## SrAuGa4 (space group Cmcm)
r2SCAN results
DOS at the Fermi level (SOC included): 0.24 per eV per atom